PET-MAD-S 1.6 (machine-learned potential) run on trigonal ordered Ge₀.₆₂₅Si₀.₃₇₅ in P3m1, +1.2% axial strain in the [1-100] direction finished: energy relative to the unstrained cell = 1.115 meV/atom, uniaxial stress, positive in tension = 1.393 GPa
r²SCAN run on MoSSe, ultrathin sheet, in-plane strain: +0.5%, biaxial (remark: doubtful) finished: ionization potential = 6.14 eV